formula  space group  system  method  remark  result
Bi4Ti3O12  C2/m, #12  -  DFT (PBE)  -  distance from oxygen to the closest atom in its first coordination shell 1.788 Å; distance from O to its farthest first-shell neighbor 2.900 Å
ZrPdSi2  Pmc21, #26  -  PET-MAD-S 1.6 (machine-learned potential)  -  lowest zone-center optical phonon frequency (negative if imaginary) 29.49 cm^-1
B2 NiAl  -  ε_biax = +0.8% in the (111) plane  DFT (PBE)  without LO-TO splitting  ω_max(Γ) 300 cm^-1
HgCdSTe  R3m  -  PET-OMat-S (machine-learned potential)  -  elastic constant C44 9.95 GPa